Simulation summary

C9H9NO3 [P-1] / r²SCAN+rVV10 / energy offset between the first and second valence bands 0.10 eV
HfGe2O6 [C2/c] / r²SCAN / energy offset between the first and second valence bands 0.03 eV
Cs2CuVS4 [Fddd] / r²SCAN+rVV10 / energy offset between the first and second valence bands 0.00 eV
C22H18Br2N2O8 [C2/m] / r²SCAN+rVV10 / energy offset between the first and second valence bands 0.00 eV
MgTi2O2(PO4)2 [P21/c] / r²SCAN / energy offset between the first and second valence bands 0.00 eV
Ba2Ca2BiPO [I4mm] / r²SCAN+rVV10 / energy offset between the first and second valence bands 0.00 eV
Ba2CrO5 [C2/m] / r²SCAN / energy offset between the first and second valence bands 0.33 eV
CaSn(SO4)3 [R3c] / r²SCAN / energy offset between the first and second valence bands 0.00 eV
Li2MgCdCl6 [R3] / r²SCAN / energy offset between the first and second valence bands 0.00 eV
CsCuGeF6 [C2] / r²SCAN / energy offset between the first and second valence bands 0.27 eV
MgGa2Cl8 [C2/c] / r²SCAN+rVV10 / energy offset between the first and second valence bands 0.00 eV
Rb2Cd2Te2S [C2/m] / r²SCAN+rVV10 / energy offset between the first and second valence bands 0.05 eV
CaMgIn2Cl6 [R-3] / r²SCAN+rVV10 / energy offset between the first and second valence bands 0.02 eV
RbTlGeI4 [I4mm] / r²SCAN+rVV10 / energy offset between the first and second valence bands 1.16 eV
Ba2TeSe [P4/mmm] / r²SCAN+rVV10 / energy offset between the first and second valence bands 0.00 eV
C32H22F10N2O6 [P-1] / r²SCAN+rVV10 / energy offset between the first and second valence bands 0.00 eV
Li2BrCl [P3m1] / r²SCAN / energy offset between the first and second valence bands 0.00 eV
Cs2RbIF6 [P-1] / r²SCAN / energy offset between the first and second valence bands 0.00 eV
Sr2I3Cl [C2/m] / r²SCAN+rVV10 / energy offset between the first and second valence bands 0.10 eV
Ti2Rh2BiSb [Pm] / r²SCAN / energy offset between the first and second valence bands 0.00 eV
C8H15ClN4O3 [P-1] / r²SCAN+rVV10 / energy offset between the first and second valence bands 0.09 eV
C15H14FNO2 [C2] / r²SCAN+rVV10 / energy offset between the first and second valence bands 0.15 eV
K3PaSi2O8 [P-3m1] / r²SCAN / energy offset between the first and second valence bands 0.00 eV
Cu3P8S6Cl3 [Pnma] / r²SCAN / energy offset between the first and second valence bands 0.00 eV
Na2MgZn2Se4 [C2/m] / r²SCAN / energy offset between the first and second valence bands 0.57 eV
C9H15NO7 [P21] / r²SCAN+rVV10 / energy offset between the first and second valence bands 0.14 eV
CaIr4In2Ge4 [I-42m] / r²SCAN / energy offset between the first and second valence bands 0.44 eV
La4N2Te2S [C2/m] / r²SCAN+rVV10 / energy offset between the first and second valence bands 0.30 eV
PbTmCuSe3 [Pnma] / r²SCAN / energy offset between the first and second valence bands 0.00 eV
K3Na3MgBr8 [R-3m] / r²SCAN+rVV10 / energy offset between the first and second valence bands 0.00 eV
Tl2ScIO8 [Cmmm] / r²SCAN / energy offset between the first and second valence bands 0.24 eV
BaPbIn2Br6 [R3] / r²SCAN+rVV10 / energy offset between the first and second valence bands 0.08 eV